DFT results

compound	space group	system	functional	remark	result
adsorbed CH3C layer on Sc/Si-terminated ScSi(010) (lattice constants c < a < b)	-	in-plane cell area 1.16 nm²	optB88-vdW//rev-vdW-DF2	not checked against measurements	E_f per adsorbate at 0.9 nm⁻² (average, referenced to CH4(g) and H2(g)) 1.92 eV; E_f per adsorbate at 1.7 nm⁻² (average, referenced to CH4(g) and H2(g)) 1.83 eV; E_f per adsorbate at 2.6 nm⁻² (average, referenced to CH4(g) and H2(g)) 1.87 eV; E_f per adsorbate at 3.4 nm⁻² (average, referenced to CH4(g) and H2(g)) 1.86 eV; E_f per adsorbate at 4.3 nm⁻² (average, referenced to CH4(g) and H2(g)) 1.86 eV; E_f per adsorbate at 5.2 nm⁻² (average, referenced to CH4(g) and H2(g)) 1.87 eV
amorphous oxide with a metal composition of In:Ga:Zn = 1:1:2	-	Zn atom (bonded to 4 O; 2.46 Å from the defect) at an O vacancy holding one H (charge +1; as H on metal; the missing O was bonded to 2 In and 2 Zn; nearest metals In at 1.9 Å, Zn at 2.5 Å, In at 2.6 Å, Zn at 3.0 Å and Zn at 3.4 Å)	r²SCAN	such values missed their lab check; a learned potential made the glass	electric quadrupole interaction constant C_Q(⁶⁷Zn) 27.4 MHz; quadrupolar asymmetry parameter ηQ 0.49
surface reaction NH3* + F* ⟶ NH2* + HF* on the Rh(111) slab	-	-	harmonic transition-state theory on r2SCAN+rVV10//rev-vdW-DF2	the same calculation in rev-vdW-DF2 missed its lab check on barriers; the slab's lower magnetic state isn't used	log10 of the reverse rate coefficient in s⁻¹ per surface site at 300 °C, for unit coverages of the reacting species 9.3
F_i defect in amorphous In-Ga-Zn oxide, cation ratio In:Ga:Zn = 5:1:6	-	fluoride site at q = -1, bond lengths F–Zn 2.20 Å, F–In 2.21 and 2.26 Å, Fermi level at the CBM, relative to ½F2	DD-PBE0	a learned potential made the glass; not checked against measurements; one site in one model; includes a lasting rearrangement of the glass	energy of formation for charge state -1 -3.19 eV
the reaction SiH4* → SiH3* + H* on Ir(111) precovered with 7.8 Si per nm²	-	1.03 nm² cell	rev-vdW-DF2	-	Si–H distance in the transition state, breaking bond 1.65 Å; ν‡ (magnitude of the imaginary frequency, fixed slab) 257 cm^-1; Bader charge on the adsorbate in the transition state (net) -0.09 e; change in forward activation energy on including zero-point energy -0.07 eV
cubic nickel monoaluminide	Pm-3m, no. 221	Al_Ni at the (112) APB, fault vector 1/2[11-1]	r²SCAN	-	distance between aluminum and its closest atom, for Al on the site nearest the fault plane 2.398 Å; Bader charge of Al far from the fault 0.00 e; distance between Al and its closest neighboring atom, far from the fault 2.579 Å; relaxation volume at a bulk-like site far from the fault plane 6.4 Å³
monoclinic hafnium zirconate	P21, no. 4	Si replacing Hf, ordered alloy	r2SCAN with HSE06 band edges	a further charge may be stable	highest stable charge q 0.00 e; q_min (lowest stable charge state) -2 e
aqueous oxidation of the Si-Si bond of Si(OH)3-SiH2BH3⁻ (a cluster model of boron-doped silicon) by H2O2	-	explicit solvation by 3 extra waters, 1 molar etchant, oxidation in more than one elementary step	ωB97M-V/C-PCM//B3LYP-D4	this method missed its lab check	relative Gibbs energy of the pre-reactive complex (25 °C, separated reactants as zero) 15.7 kJ mol⁻¹; Gibbs free energy of the first transition state (Si-O bond formation and 2 H transfers) relative to the separated reactants at 25 °C 100.1 kJ mol⁻¹; ΔG(separated reactants → intermediate adduct) at 25 °C 100.4 kJ mol⁻¹; Gibbs free energy of TS2 (Si–O bond formation, Si–Si and O–O bond cleavage, 2 H transfers) relative to the separated reactants at 25 °C 130.4 kJ mol⁻¹; G(product complex) − G(separated reactants) at 25 °C -540.2 kJ mol⁻¹
gaseous IrCp(CO)(NCMe)	-	name: (acetonitrile)(carbonyl)(cyclopentadienyl)iridium	r2SCAN-D4//ωB97X-D3(BJ)	not checked against measurements	IP_vert 6.15 eV; adiabatic IP 6.09 eV; adiabatic EA with the anion optimized to a complex of weakly interacting fragments 0.51 eV; VDE of the anion (dissociated into weakly bound fragments) 2.19 eV
CsCl-type NiAl(110) / 6 atomic planes of Ta-terminated anti-CdI2-type Ta2N(0001) / CsCl-type NiAl(110) junction	-	layers given from bottom to top, coincidence supercell of 8:11:8 surface cells, strain ≤ 3.2%, close-packed directions rotated by 8° then 8° from one crystal to the next	GGA-PBEsol	the same calculation in r2SCAN missed its lab check; an idealized interface	work of adhesion between the Ta2N and the upper NiAl 4.08 J m-2
gas-phase reaction Zn(allyl) → Zn + allyl	-	-	B2GP-PLYP-D3(BJ)//ωB97X-D3(BJ)	not checked against measurements	bond dissociation energy (BDE) at 0 K 0.09 eV
alpha-Al2O3	R-3c	C on Al's site, charge +1, atom: O with 3 Al at 1.76 to 1.87 Å, 2.8 Å from the defect	r2SCAN ΔSCF	such values missed their lab check	O 1s binding energy shift with respect to the pristine bulk -0.73 eV; initial-state component of the oxygen 1s XPS chemical shift, referenced to the defect-free host -0.87 eV; screening contribution to the O 1s binding-energy shift with respect to the pristine crystal 0.14 eV
Ga-substituted AlN in the zinc blende structure, with a Ga cation site fraction of 8.33%	-	zero stress, one Al44Ga4N48 special quasirandom structure (SQS)	DFT-LDA	-	unit-cell edge length a 4.352 Å
ε-NiIn	P6/mmm	-	RPBE	not checked against measurements	a-axis ρ₀λ figure of merit in the constant-mean-free-path approximation 32.8 ×10⁻¹⁶ Ω m²; resistivity–mean free path product for transport along c, constant-λ approximation 6.34 ×10⁻¹⁶ Ω m²; ρλ averaged over directions at constant λ 13.7 ×10⁻¹⁶ Ω m²
clean Cu(111)	-	one impact of a neutral 5 eV Cl atom, at normal incidence, aiming point 0.1 Å from the highest Cu atom, line of incidence 0.10 Å from surface Cu and 1.36 Å from Cu at a depth of 2.1 Å, substrate at 0 K, depths relative to the highest substrate atom, positive into the substrate	r2SCAN molecular dynamics	one trajectory, not a mean	instantaneous depth of the bombarding particle 1.3 fs into the trajectory -3.27 Å; instantaneous depth of the bombarding particle 11.5 fs into the trajectory -2.64 Å; instantaneous depth of the bombarding particle 21.1 fs into the trajectory -2.01 Å; instantaneous depth of the bombarding particle 30.8 fs into the trajectory -1.52 Å; instantaneous depth of the bombarding particle 41.4 fs into the trajectory -1.61 Å; instantaneous depth of the bombarding particle 67.6 fs into the trajectory -2.24 Å
solid MgNb2(C2H6O)2(OEt)12 (C2H6O has SMILES CCO)	-	molecular crystal, space group P-1, 1 formula unit per primitive cell, an ordered model of a disordered crystal	r2SCAN-D4//rev-vdW-DF2	the same calculation in rev-vdW-DF2 missed its lab check on differences between like compounds	static sublimation energy without vibrational contributions 147.9 kJ mol⁻¹; molar enthalpy of sublimation at T = 298 K, taken as the electronic sublimation energy minus 2RT 142.9 kJ mol⁻¹; DFT-D4 dispersion term in the electronic sublimation energy 120.9 kJ mol⁻¹